DFT results

TPSS gives Zr_{Nb}⁰ in Nb2Zr (space group Fd-3m) (24-atom host supercell) a density of electronic states g(E) within roughly 0.4 eV on either side of the Fermi level of 1.548 states/eV per atom.
LAK predicts that O_{i}⁰ in Al4O8Si (space group C2/m) (26-site supercell, all Δμ = 0 relative to the elemental phases) (remark: doubtful: it includes the strain energy of another functional's geometry) has a defect formation energy of 2.1 eV.
DFT (PBE) gives a neutral As vacancy (site 2 of 2) in BaSrIn4As4 (space group P-3m1) (30-atom cell) a mean outward relaxation of the nearest neighbours around the defect of -0.314 Å and a largest displacement of a host atom of 0.315 Å.
DFT (PBEsol) gives Si_{W}⁰ in tetragonal Si2W (27-atom host supercell) a density of electronic states g(E) within roughly 0.4 eV on either side of the Fermi level of 0.231 states/eV per atom.